DFT results

Eu3Fe5O12 (Ia-3d) by PBE -> net moment 0.65 μB per atom [experiment: saturation moment per atom 0.139 μB (garnet, 0 K)]
B<sub>6</sub>Ba (Pm-3m) by PBE0 -> bulk modulus 153 GPa